When CaSeF6 (space group C2/m) is calculated with MS1 (remark: doubtful), the hole effective mass (harmonic mean over directions) is 1.958 m₀.

We ran DFT-r2SCAN on In1 Lu1 O3 (space group No. 161) (remark: doubtful) and found that its hole effective mass (harmonic mean over directions) is 1.910 m₀.

We ran MS-B86bl on Na1 P2 Tl1 Zn2 (space group No. 164) and found that its hole effective mass (harmonic mean over directions) is 0.209 m₀.

When β-zinc pyrovanadate (-4.5% biaxial strain in the (001) plane, other dimensions held) is calculated with DFT-r2SCAN, the hole effective mass (harmonic mean over directions) is 2.203 m₀, the strain energy is 45.05 meV/atom and the mean in-plane stress (negative in compression) is -14.50 GPa.

When Cr1 Li1 Se2 (space group No. 166) is calculated with OFR2, the hole effective mass (harmonic mean over directions) is 2.229 m₀ and the maximum local spin moment is 3.022 μB.

We ran TASK on ordered Cs₀.₅K₀.₂₅Rb₀.₂₅Mg₀.₅Cd₀.₅Sb (space group No. 42) and found that its hole effective mass (harmonic mean over directions) is 0.474 m₀.

When pyrite-type GeN₂ is calculated with DFT (LDA) (remark: doubtful), the hole effective mass (harmonic mean over directions) is 0.486 m₀.

We ran r2SCAN+D3(BJ) on C₅H₅FIN (space group No. 11) (remark: doubtful) and found that its hole effective mass (harmonic mean over directions) is 2.324 m₀.

When Ga2Se3S2 (space group Cm) is calculated with DFT-r2SCAN (remark: doubtful), the hole effective mass (harmonic mean over directions) is 0.845 m₀.

When Xe (space group Im-3m) (+3.6% shear strain between [001] and [110]) is calculated with rVV10 (remark: doubtful), the hole effective mass (harmonic mean over directions) is 1.173 m₀.

We ran DFT-r2SCAN on Ba1 Hf1 O8 Sb2 (space group No. 12) (+1.5% biaxial strain in the (001) plane, other dimensions held) (remark: doubtful) and found that its hole effective mass (harmonic mean over directions) is 3.736 m₀.

We ran mBEEF on Hg2 S1 Se2 Zn1 (space group No. 36) and found that its hole effective mass (harmonic mean over directions) is 0.111 m₀.